PbB2O3F2 in P31m | HSE | theoretical least direct gap 7.03 eV
Ba2AcSbO6 in R-3 | r²SCAN+rVV10 | net moment 0.00 μB per atom